According to EV93, the (010) surface of HgZnS2 (Pna21) (15.9 Å film) has an EA of 3.9 eV.

At the DFT-HSE06 level, the (100) surface of BaAu$_2$GaSi (P4/nmm) (slab thickness = 9.1 Å) (remark: doubtful: it includes the strain energy of another functional's geometry) shows a γ$_{surf}$ of 0.7 J/m².